Calculated properties

| formula | symmetry | case | method | tensile surface stress τ averaged over in-plane directions [N/m] |
|---|---|---|---|---|
| Mg-Zr compound MgZr2 | R-3m, #166 | (10-11) slab, terminated by Zr over Mg | r²SCAN | 0.7 |
| CaZn2P2 | P-3m1 | (10-12) surface, ending in half a plane of Ca over Zn | r²SCAN | 0.2 |
| Ba-Al compound Ba7Al10 | R-3m, #166 | (0001) slab, terminated by Ba over Al | r²SCAN | 0.4 |
| Sc-Hf-Co-Ir compound ScHfCoIr | F-43m, #216 | (100) slab, terminated by a half layer of CoIr over ScHf | r²SCAN | 1.0 |
| Sr3MgRh3 | Cmcm | (010) surface, ending in 2 Sr over Rh | r²SCAN | 1.1 |
| Cu2GeTe3 (copper germanium telluride) | Imm2, #44 | (010) slab, terminated by CuTe over GeTe | r2SCAN+rVV10 | -0.1 |
| ZnVO3 (zinc vanadium oxide) | P-1, #2 | (010) slab, terminated by O over VO | r²SCAN | 2.1 |
| ScPdZn | Cmcm | (130) surface, ending in Pd over Sc | r²SCAN | 1.1 |
| Sc-Al compound Sc2Al | P63/mmc, #194 | (10-10) slab, terminated by ScAl over 2 Sc | r²SCAN | 1.7 |
| BiS2 (bismuth disulfide) | C2/m, #12 | (110) slab, terminated by Bi over S | r2SCAN+rVV10 | 0.1 |
| wurtzite mercury selenide | P63mc, #186 | (10-10) slab, terminated by HgSe over HgSe | r2SCAN+rVV10 | 0.4 |
| Ag (silver) | - | (110) slab, terminated by a half layer of Ag over Ag | r²SCAN | 1.0 |
| B33 HfNi | Cmcm | (001) surface, ending in HfNi over HfNi | r²SCAN | 1.7 |
| ZrGe2 (zirconium digermanide) | Cmcm, #63 | (001) slab, terminated by a half layer of ZrGe2 over ZrGe2 | r²SCAN | 1.8 |
| Y5Mg24 | I-43m | (110) surface, ending in 2 Mg over YMg2 | r²SCAN | 0.3 |
| scheelite lutetium orthovanadate | - | (001) slab, terminated by 2 O over LuV | r²SCAN | 2.0 |